Calculated properties

HSE06-D3(BJ)//r2SCAN+rVV10 gives the reaction O-SnBr3* + H2O → O-SnBr2(OH)* + HBr (co-reactant's ligand exchange; following O-H* + SnBr4 → O-SnBr3* + HBr; the grafted Sn is bonded to two O of the surface) on OH-covered a-InGaZnO$_4$ with 6.9 OH nm⁻² (1.16 nm² simulation cell) (remark: not checked against measurements; one patch of a glass that a learned potential made) a binding energy before reaction (negative if bound) of -0.95 eV, a reaction energy ΔE, separated reactants → separated products of 1.22 eV, a reaction energy from separated reactants to separated products, best site found of 0.45 eV, a reaction energy from separated reactants to adsorbed products, before desorption of 0.80 eV and an E$_{des}$ of the gaseous product of 0.42 eV.
PBEsol on r2SCAN geometries gives Ir on Cu's site at the coherent twin boundary on (111) in Cu in Fm-3m (remark: not checked against measurements) a ΔE$_{seg}$ (site adjacent to the fault plane, nearest position, negative = segregation favored) of 0.010 eV and an E$_{seg}$ at the most stable site near the fault, negative for binding of -0.012 eV.